* O5SY4 in P2_12_12, No. 18: DFT (LDA) electron effective mass m* 0.74 m_e
* MgO8SiSnZn3 in R3m, No. 160: r2SCAN+D3(BJ)-ATM electron effective mass m* 0.29 m_e
* CaCdF4 in Pmmn: DFT-PBE electron effective mass m* 0.57 m_e
* BN in P-6m2, No. 187, 2D slab, 4 monolayers: GLLB-SC electron effective mass m* 0.55 m_e